Simulation summary

Within DFT (PBE), InB3P4 [R3m] (pressure: 3 GPa) is found to have an a of 3.148 angstrom, a cell length c of 40.01 angstrom, a mass density of 3.935 g/cc and a mean distance to the closest neighbouring atom of 2.025 angstrom.